Task: estimate the G₀W₀@r2SCAN result for CaMgS2 (R-3m, no. 166).
Answer: calculated band gap by G0W0 4.76 eV